First-principles data

Within LAK on r²SCAN geometries, an O atom (bonded to 1 In, 1 Ga and 2 Zn; 3.85 Å from the defect) at interstitial H (charge -1; as H on metal; nearest metals Ga at 1.8 Å, Zn at 1.8 Å, Zn at 2.8 Å, In at 2.9 Å and Ga at 3.1 Å) in amorphous oxide with a metal composition of In:Ga:Zn = 1:3:2 (remark: such values missed their lab check; a learned potential made the glass; usually not the lowest form at this charge) is found to have an oxygen-17 quadrupolar coupling C_Q of 3.52 MHz.
An O atom (bonded to 1 In and 2 Ga; 3.77 Å from the defect) at an O vacancy holding one H (charge -1; as H on metal; the missing O was bonded to 1 In and 2 Ga; nearest metals Ga at 1.6 Å, Ga at 2.0 Å, In at 2.2 Å, Ga at 3.3 Å and Ga at 3.3 Å) in a-InGaO (In:Ga = 1:5) was studied in HSE06 on r²SCAN geometries (remark: such values missed their lab check; a learned potential made the glass; metals trap two of the electrons, and in HSE06 such forms are almost never as stable as charge +1), where its oxygen-17 quadrupolar coupling C_Q equals 4.80 MHz.